First-principles data

| Compound | Space group | Case | Theory | Mean distance to the nearest neighbour [Å] | Distance between the film's outermost nuclei [Å] | Shortest distance between two atoms [Å] |
|---|---|---|---|---|---|---|
| copper diselenide (CuSe2) | Pa-3 | (110) face, 6.6 Å film | PBE | 2.385 | 6.393 | 2.365 |